Computed values

compound  method  remark  atomic adsorption energy with respect to the isolated atom (negative means binding) [eV]
isolated Ni adatom on clean β-Si3N4(0001)  DFT-PBEsol  the same calculation in r2SCAN+rVV10 missed its lab check on metal adatoms; functionals disagree on its spin; the surface is metastable, as it has a lower form  -5.119
a single Ti adatom on Ru(0001) under 3% of biaxial compression  DFT-PBEsol  the same calculation in r2SCAN+rVV10 missed its lab check on metal adatoms  -6.561
a single Pd adatom on monolayer 1T-PtSe2  HSE06+D3(BJ)//r2SCAN+rVV10  the same calculation in r2SCAN+rVV10 missed its lab check on metal adatoms  -2.311
isolated Ni adatom on Ta(110) under 1.5% biaxial compressive strain  DFT-PBEsol  the same calculation in r2SCAN+rVV10 missed its lab check on metal adatoms  -5.578
isolated W_ad on Pt(111) with a 1/4 ML C adlayer  DFT-PBEsol  the same calculation in r2SCAN+rVV10 missed its lab check on metal adatoms; the added element's arrangement is assumed  -7.072
single Ru adatom on monolayer h-BN under 3% of biaxial tension  DFT-PBEsol  the same calculation in r2SCAN+rVV10 missed its lab check on metal adatoms  -1.932
S_1 on Ag(111)  RPBE  not checked against measurements  -3.192
a single Cr adatom on Hf(0001)  RPBE  the same calculation in r2SCAN+rVV10 missed its lab check on metal adatoms; the slab's magnetism may be an artefact  -2.632
Cl_1 on Zn(0001)  r2SCAN+rVV10  not checked against measurements  -3.199
isolated Pt adatom on Ir(111) under 1.5% biaxial compressive strain  DFT-PBEsol  the same calculation in r2SCAN+rVV10 missed its lab check on metal adatoms  -5.358